First-principles data

Q: What does PET-OMat-S+D3(BJ) (machine-learned potential) give for K2GeH6 in P-3m1, no. 164?
A: The Voigt–Reuss–Hill shear modulus is 15.79 GPa, the modulus of elasticity (Hill average) is 38.05 GPa, the stiffness matrix element C11 is 49.57 GPa, the stiffness matrix element C12 is 10.69 GPa, the stiffness matrix element C13 is 9.36 GPa and the stiffness matrix element C33 is 37.49 GPa.

Task: estimate the PBEsol+SOC result for CdHg2SeTe2 in I-4m2, no. 119.
Answer: Voigt–Reuss–Hill shear modulus 13.96 GPa, modulus of elasticity (Hill average) 37.94 GPa, stiffness matrix element C11 69.72 GPa, stiffness matrix element C12 26.88 GPa, stiffness matrix element C13 39.22 GPa and stiffness matrix element C33 54.34 GPa